With r²SCAN+rVV10, we obtain for Ge(OMe)4 adsorbed on α-cristobalite SiO2(101) with 4.9 single silanols per nm² (coverage 0.61 × 10¹⁴ cm⁻², molecular state) (remark: this method missed its lab check) an adsorbate binding energy Eb (more negative = stronger binding) of -1.13 eV.